Ta4Pt in Fmmm, #69 was studied in PET-OMAD-S (machine-learned potential), where its average volume per atom equals 17.1 A^3/atom.